{"compound": "bare tungsten(110)", "system": "reaction HfCp(OMe)3 → C8H13HfO3* + H* (by C-H scission; HfCp(OMe)3 = (cyclopentadienyl)trimethoxohafnium) at a full inhibitor layer of acetylacetone (enol) (bound by Hacac → C5H7O2* + ½ H2; 2.7 per nm²), supercell area 1.48 nm², p_gas = 10 Pa", "method": "transition-state theory on r²SCAN+rVV10", "remark": "not checked against measurements; with estimated vibrations", "Arrhenius activation energy of the reaction from the adsorbed state (250 °C) [eV]": 1.11, "log10 of the prefactor of the reaction from the adsorbed state in s⁻¹ (250 °C)": 7.1, "log10 of the rate constant of the reaction from the adsorbed state in s⁻¹ (250 °C)": -3.6, "log10 of the reverse rate constant in s⁻¹ (250 °C)": 6.7, "log10 of the reaction probability per collision (250 °C)": -16.6}
{"compound": "bare copper(111)", "system": "reaction Hf(NEtMe)4 → C12H31HfN4* + H* (by C-H scission; Hf(NEtMe)4 = tetrakis(ethylmethylamido)hafnium), supercell area 1.48 nm², p_gas = 10 Pa", "method": "transition-state theory on rev-vdW-DF2//r²SCAN+rVV10", "remark": "this method missed its lab check on sticking probabilities; with estimated vibrations", "Arrhenius activation energy of the reaction from the adsorbed state (250 °C) [eV]": 0.43, "log10 of the rate constant of the reaction from the adsorbed state in s⁻¹ (250 °C)": 9.5, "log10 of the reverse rate constant in s⁻¹ (250 °C)": 10.2, "log10 of the reaction probability per collision (250 °C)": -0.4}
{"compound": "bare Pt(111)", "system": "reaction Ru(tmm)(CO)3 → Ru(tmm)(CO)2* + CO* (Ru(tmm)(CO)3 = tricarbonyl(trimethylenemethane)ruthenium) at a full inhibitor layer of trimethoxy(propyl)silane (bound by Si(nPr)(OMe)3 → SiC6H15O3* + ½ H2; 1.8 per nm²), 1.67 nm² cell, gas at 10 Pa", "method": "transition-state theory on optB88-vdW//r²SCAN+rVV10", "remark": "not checked against measurements; from a constrained structure, not a true saddle; the inhibitors move aside, over an unknown barrier; the top may be a constrained point on the way into the layer; with estimated vibrations", "Arrhenius activation energy of the reaction from the adsorbed state (250 °C) [eV]": 0.01, "log10 of the rate constant of the reaction from the adsorbed state in s⁻¹ (250 °C)": 11.9, "log10 of the reverse rate constant in s⁻¹ (250 °C)": 13.0, "log10 of the forward rate per site in s⁻¹, ignoring the reverse reaction (250 °C)": 2.9}
{"compound": "H-terminated Ge(100)-(2×1), one H per surface dimer atom", "system": "reaction Ge-H* + SiH2Cl2 → Ge-Cl* + SiH3Cl, supercell area 1.28 nm², p_gas = 10 Pa", "method": "transition-state theory on r²SCAN+rVV10", "remark": "this method missed its lab check on sticking probabilities", "Arrhenius activation energy of the reaction from the adsorbed state (250 °C) [eV]": 1.35, "log10 of the prefactor of the reaction from the adsorbed state in s⁻¹ (250 °C)": 12.3, "log10 of the rate constant of the reaction from the adsorbed state in s⁻¹ (250 °C)": -0.7, "log10 of the reverse rate constant in s⁻¹ (250 °C)": 0.9, "log10 of the reaction probability per collision (250 °C)": -14.5}
{"compound": "dehydrated amorphous SiO2 with 1.4 free OH groups per nm² and strained, exposed Si atoms", "system": "reaction [C6H5N]H* + MoCl5 → [C6H5N]MoCl4* + HCl at a full inhibitor layer of aniline (bound by aniline → C6H6N* + H*; 1.4 per nm²), supercell area 1.45 nm², p_gas = 10 Pa", "method": "transition-state theory on rev-vdW-DF2//r²SCAN+rVV10", "remark": "not checked against measurements; one patch of a glass that a learned potential made; the slab has a lower form; with estimated vibrations", "Arrhenius activation energy of the reaction from the adsorbed state (400 °C) [eV]": 1.65, "log10 of the rate constant of the reaction from the adsorbed state in s⁻¹ (400 °C)": 1.3, "log10 of the reverse rate constant in s⁻¹ (400 °C)": 4.9, "Arrhenius activation energy of desorption of the gaseous product (400 °C) [eV]": 0.40, "log10 of the rate constant of desorption of the gaseous product in s⁻¹ (400 °C)": 12.1, "log10 of the reaction probability per collision (400 °C)": -9.9}
{"compound": "OH-terminated amorphous HfO2 (6.7 OH nm⁻²)", "system": "reaction O-H* + TiCl4 → O-TiCl3* + HCl, supercell area 1.19 nm², p_gas = 10 Pa", "method": "transition-state theory on r²SCAN+rVV10", "remark": "this method missed its lab check on sticking probabilities; includes a surface proton's move; one patch of a glass that a learned potential made; the adsorbed molecule has a nearly broken bond", "Arrhenius activation energy of the reaction from the adsorbed state (250 °C) [eV]": 0.75, "log10 of the prefactor of the reaction from the adsorbed state in s⁻¹ (250 °C)": 12.8, "log10 of the rate constant of the reaction from the adsorbed state in s⁻¹ (250 °C)": 5.6}
{"compound": "OH-terminated amorphous Al2O3 (7.2 OH nm⁻²)", "system": "reaction O-H* + MoCl5 → O-MoCl4* + HCl at a full inhibitor layer of 1,2,4-triazole (bound by triazole + OH* → C2H2N3* + H2O; 2.7 per nm²), less one molecule per cell,, supercell area 1.11 nm², p_gas = 10 Pa", "method": "transition-state theory on r²SCAN+rVV10", "remark": "not checked against measurements; one patch of a glass that a learned potential made; the slab has a lower form; with estimated vibrations", "Arrhenius activation energy of the reaction from the adsorbed state (400 °C) [eV]": 0.55, "log10 of the prefactor of the reaction from the adsorbed state in s⁻¹ (400 °C)": 13.2, "log10 of the rate constant of the reaction from the adsorbed state in s⁻¹ (400 °C)": 9.1, "log10 of the reverse rate constant in s⁻¹ (400 °C)": 7.6, "log10 of the reaction probability per collision (400 °C)": 0.0}
{"compound": "bare molybdenum(110)", "system": "reaction MoCp2H2 → MoH(C5H5)2* + H* (MoCp2H2 = bis(cyclopentadienyl)dihydridomolybdenum), supercell area 1.12 nm², p_gas = 10 Pa", "method": "transition-state theory on r²SCAN+rVV10", "remark": "this method missed its lab check on sticking probabilities; a lower path may exist; the adsorbed molecule has a nearly broken bond; the saddle may be that of another motion", "Arrhenius activation energy of the reaction from the adsorbed state (250 °C) [eV]": 0.30, "log10 of the prefactor of the reaction from the adsorbed state in s⁻¹ (250 °C)": 12.9, "log10 of the rate constant of the reaction from the adsorbed state in s⁻¹ (250 °C)": 10.0}
{"compound": "bare iridium(111)", "system": "reaction aniline → NHPh* + H* (by N-H scission), supercell area 1.02 nm², p_gas = 10 Pa", "method": "transition-state theory on rev-vdW-DF2//r²SCAN+rVV10", "remark": "this method missed its lab check on sticking probabilities", "Arrhenius activation energy of the reaction from the adsorbed state (250 °C) [eV]": 0.79, "log10 of the rate constant of the reaction from the adsorbed state in s⁻¹ (250 °C)": 5.6, "log10 of the reverse rate constant in s⁻¹ (250 °C)": 9.6, "log10 of the reaction probability per collision (250 °C)": 0.0}
{"compound": "bare Co(0001)", "system": "reaction [C2H3O2]* + Ru(tmm)(CO)3 → [C2H3O2]Ru(tmm)(CO)2* + CO (Ru(tmm)(CO)3 = tricarbonyl(trimethylenemethane)ruthenium) at a full inhibitor layer of acetic acid (bound by AcOH → C2H3O2* + ½ H2; 6.8 per nm²), 1.47 nm² cell, gas at 10 Pa", "method": "transition-state theory on r²SCAN+rVV10", "remark": "not checked against measurements; from a constrained structure, not a true saddle; with estimated vibrations", "Arrhenius activation energy of the reaction from the adsorbed state (250 °C) [eV]": 1.84, "log10 of the prefactor of the reaction from the adsorbed state in s⁻¹ (250 °C)": 12.5, "log10 of the rate constant of the reaction from the adsorbed state in s⁻¹ (250 °C)": -5.3, "log10 of the reverse rate constant in s⁻¹ (250 °C)": 6.4, "log10 of the reaction probability per collision (250 °C)": -20.7}
{"compound": "bare ruthenium(0001)", "system": "reaction [C4H7O]* + Hf(MeCp)2Me(OMe) → Me* + [C4H7O]Hf(MeCp)2(OMe)* (Hf(MeCp)2Me(OMe) = methoxo(methyl)bis(methylcyclopentadienyl)hafnium) at a full inhibitor layer of butanal (bound by butanal → C4H7O* + ½ H2; 3.8 per nm²), less one molecule per cell,, supercell area 1.57 nm², p_gas = 10 Pa", "method": "transition-state theory on optB88-vdW//r²SCAN+rVV10", "remark": "not checked against measurements; an unconfirmed saddle; with estimated vibrations", "Arrhenius activation energy of the reaction from the adsorbed state (250 °C) [eV]": 0.58, "log10 of the rate constant of the reaction from the adsorbed state in s⁻¹ (250 °C)": 4.9, "log10 of the reverse rate constant in s⁻¹ (250 °C)": 1.6, "log10 of the forward rate per site in s⁻¹, ignoring the reverse reaction (250 °C)": 1.4}
{"compound": "amorphous WO3 with 4.1 OH/nm² (model of the native oxide on W)", "system": "reaction O-H* + Ru(tmm)(CO)3 → O-Ru(CO)3(tmm·H)* (Ru(tmm)(CO)3 = tricarbonyl(trimethylenemethane)ruthenium), supercell area 1.46 nm², p_gas = 10 Pa", "method": "transition-state theory on ωB97M-V//r²SCAN+rVV10", "remark": "r2SCAN+rVV10 missed its lab check on sticking probabilities; one patch of a glass that a learned potential made", "Arrhenius activation energy of the reaction from the adsorbed state (250 °C) [eV]": 0.81, "log10 of the rate constant of the reaction from the adsorbed state in s⁻¹ (250 °C)": 4.8, "log10 of the reverse rate constant in s⁻¹ (250 °C)": 1.1, "log10 of the forward rate per site in s⁻¹, ignoring the reverse reaction (250 °C)": -2.2}
{"compound": "β-Si3N4(0001) with 6.0 OH and 6.0 NH per nm²", "system": "reaction O-H* + Ru(EtCp)(NC4H4) → O-Ru(EtCp)* + pyrrole (Ru(EtCp)(NC4H4) = (ethylcyclopentadienyl)(pyrrolyl)ruthenium), 1.50 nm² cell, gas at 10 Pa", "method": "transition-state theory on optB88-vdW//r²SCAN+rVV10", "remark": "r2SCAN+rVV10 missed its lab check on sticking probabilities; the slab has a lower form", "Arrhenius activation energy of the reaction from the adsorbed state (250 °C) [eV]": 1.08, "log10 of the rate constant of the reaction from the adsorbed state in s⁻¹ (250 °C)": 2.7, "log10 of the reverse rate constant in s⁻¹ (250 °C)": 9.8, "log10 of the reaction probability per collision (250 °C)": -6.6}
{"compound": "Cu2O(100) model of the Cu native oxide, with 5.6 bridging OH sites per nm²", "system": "reaction [C2H5O]* + Ru(EtCp)2 → EtCp* + [C2H5O]Ru(EtCp) (Ru(EtCp)2 = bis(ethylcyclopentadienyl)ruthenium) at a full inhibitor layer of ethanol (bound by EtOH + OH* → C2H5O* + H2O; 5.6 per nm²), supercell area 1.43 nm², p_gas = 10 Pa", "method": "transition-state theory on optB88-vdW//r²SCAN+rVV10", "remark": "not checked against measurements; from a constrained structure, not a true saddle; with estimated vibrations", "Arrhenius activation energy of the reaction from the adsorbed state (250 °C) [eV]": 5.69, "log10 of the rate constant of the reaction from the adsorbed state in s⁻¹ (250 °C)": -40.8, "log10 of the reaction probability per collision (250 °C)": -52.7}
{"compound": "clean (001) surface of C54-TiSi2", "system": "reaction MoCp2H2 → MoH(C5H5)2* + H* (MoCp2H2 = bis(cyclopentadienyl)dihydridomolybdenum), supercell area 1.57 nm², p_gas = 10 Pa", "method": "transition-state theory on rev-vdW-DF2//r²SCAN+rVV10", "remark": "this method missed its lab check on sticking probabilities; a higher saddle may lie on the way; the adsorbed molecule has a nearly broken bond; the slab has a lower form", "Arrhenius activation energy of the reaction from the adsorbed state (250 °C) [eV]": 0.29, "log10 of the rate constant of the reaction from the adsorbed state in s⁻¹ (250 °C)": 10.8}
{"compound": "unpassivated, adsorbate-free p(2x2) Si0.5Ge0.5(100) with buckled surface dimers", "system": "reaction PH3 → PH2* + H*, supercell area 1.22 nm², p_gas = 10 Pa", "method": "transition-state theory on HSE06-D3(BJ)//r²SCAN+rVV10", "remark": "r2SCAN+rVV10 missed its lab check on sticking probabilities; a lower path may exist; one random arrangement of the alloy", "Arrhenius activation energy of the reaction from the adsorbed state (250 °C) [eV]": 0.52, "log10 of the rate constant of the reaction from the adsorbed state in s⁻¹ (250 °C)": 7.5, "log10 of the reverse rate constant in s⁻¹ (250 °C)": 3.9, "log10 of the forward rate per site in s⁻¹, ignoring the reverse reaction (250 °C)": 4.6}
{"compound": "hydroxylated m-ZrO2(-111) with 4.5 bridging OH/nm²", "system": "reaction [C4H9S]* + Ru(tmm)(CO)3 → [C4H9S]Ru(tmm)(CO)2* + CO (Ru(tmm)(CO)3 = tricarbonyl(trimethylenemethane)ruthenium) at a full inhibitor layer of butanethiol (bound by BuSH + OH* → C4H9S* + H2O; 3.0 per nm²), supercell area 1.33 nm², p_gas = 10 Pa", "method": "transition-state theory on optB88-vdW//r²SCAN+rVV10", "remark": "not checked against measurements; an unconfirmed saddle; with estimated vibrations", "Arrhenius activation energy of the reaction from the adsorbed state (250 °C) [eV]": 1.64, "log10 of the rate constant of the reaction from the adsorbed state in s⁻¹ (250 °C)": -2.8, "log10 of the reverse rate constant in s⁻¹ (250 °C)": 6.9, "log10 of the reaction probability per collision (250 °C)": -12.3}
{"compound": "amorphous MoO3 with 4.1 OH/nm² (model of the native oxide on Mo)", "system": "reaction O-H* + Ru(dmbd)(CO)3 → O-Ru(CO)3(dmbd·H)* (Ru(dmbd)(CO)3 = tricarbonyl(2,3-dimethylbutadiene)ruthenium), supercell area 1.46 nm², p_gas = 10 Pa", "method": "transition-state theory on optB88-vdW//r²SCAN+rVV10", "remark": "r2SCAN+rVV10 missed its lab check on sticking probabilities; a lower path may exist; a structure isn't fully relaxed; an electron probably moves on adsorption; one patch of a glass that a learned potential made; the path was followed in a higher electronic state", "Arrhenius activation energy of the reaction from the adsorbed state (250 °C) [eV]": 0.75, "log10 of the rate constant of the reaction from the adsorbed state in s⁻¹ (250 °C)": 6.3, "log10 of the forward rate per site in s⁻¹, ignoring the reverse reaction (250 °C)": 1.8}
{"compound": "amorphous TiO2 with 4.1 OH per nm²", "system": "reaction O-H* + Hf(MeCp)2Me2 → O-Hf(MeCp)2Me* + CH4 (Hf(MeCp)2Me2 = dimethylbis(methylcyclopentadienyl)hafnium), 1.46 nm² cell, gas at 10 Pa", "method": "transition-state theory on r²SCAN+rVV10", "remark": "this method missed its lab check on sticking probabilities; one patch of a glass that a learned potential made", "Arrhenius activation energy of the reaction from the adsorbed state (250 °C) [eV]": 0.24, "log10 of the prefactor of the reaction from the adsorbed state in s⁻¹ (250 °C)": 11.8, "log10 of the rate constant of the reaction from the adsorbed state in s⁻¹ (250 °C)": 9.5, "log10 of the reverse rate constant in s⁻¹ (250 °C)": -10.4, "log10 of the reaction probability per collision (250 °C)": 0.0}
{"compound": "AlN(0001) with θ(NH2) = 0.75 and θ(NH3) = 0.25 per top-layer Al atom", "system": "reaction N-H* + MoO2Cl2 → N-MoO2Cl* + HCl, supercell area 1.00 nm², p_gas = 10 Pa", "method": "transition-state theory on HSE06-D3(BJ)//r²SCAN+rVV10", "remark": "r2SCAN+rVV10 missed its lab check on sticking probabilities; a higher saddle may lie on the way; a lower path may exist; includes a surface proton's move; other bonds change too; the polar slab has an unscreened field; the saddle may be that of another motion", "Arrhenius activation energy of the reaction from the adsorbed state (250 °C) [eV]": 0.81, "log10 of the rate constant of the reaction from the adsorbed state in s⁻¹ (250 °C)": 5.6}